Calculated properties

DFT-r2SCAN run on CaMg2Au [Cmcm] finished: interband ε2 at 0.5 eV = 112, interband ε2 at 0.75 eV = 48, interband ε2 at 1 eV = 31, interband ε2 at 1.25 eV = 21, interband ε2 at 1.5 eV = 15, interband ε2 at 2 eV = 11
DFT-r2SCAN run on La3MnIn3Ge2 [P-62m] finished: heat of formation = -0.71 eV per atom